Calculated properties

Within PBEsol on r2SCAN geometries, an extra Mo atom in porous organosilicate glass (SiCOH) with two methyl groups to three Si (charge +2, Fermi level at mid-gap, mean over cells' lowest sites) (remark: not checked against measurements; the glass is a bond-switching model) is found to have a formation energy in the Mo-rich limit (bulk Mo reference) of 6.84 eV and a solution energy referenced to the isolated Mo atom of -0.27 eV.
Within DD-PBE0 on r2SCAN geometries, an additional Ru atom in organosilicate glass (SiCOH) containing one CH3 group for every three Si (charge +1, Fermi level at the gap centre, ⟨lowest-energy site⟩ averaged over the simulation cells) (remark: not checked against measurements; the glass is a bond-switching model) is found to have a solution energy referenced to the isolated Ru atom of -1.63 eV.
Within HSE06 on r2SCAN geometries, an isolated Zn atom dissolved in sp²-bonded a-BN (charge +1, Fermi level at the gap centre, ⟨lowest-energy site⟩ averaged over the simulation cells) (remark: not checked against measurements; the glass is a bond-switching model; the glass settled further in some cells) is found to have a solution energy referenced to the isolated Zn atom of -0.41 eV.
Within r2SCAN on r2SCAN+rVV10 geometries, one HCl molecule in hydrogenated amorphous silicon carbon nitride (SiCN:H) with 21 at.% H (model composition Si46N32C26H28) (most stable location in one simulation box, center-to-nearest-atom distance in undisturbed glass: 2.26 Å, shortest contact: H···C 1.90 Å) (remark: not checked against measurements; the glass is a bond-switching model; for the intact gas, which may also react with the glass) is found to have a gas insertion energy E_ins (w.r.t. the free gas, negative for binding) of 0.35 eV.